* two-step (AB) thermal ALD of Ru on single-crystal Ru(0001), A = RuO$_4$, B = HCOOH, doses: 10 Pa for 2 s then 100 Pa for 10 s, with 5 s purges: a mean-field microkinetic model on optB88-vdW//rev-vdW-DF2 (worse than guessing on published processes) (remark: this model missed its lab check; no growth of Ru, with solid RuO2 favoured; that may be false, as this functional puts deposition too far uphill; not yet steady) net Ru growth per cycle at 100 °C 0.00 atoms/nm²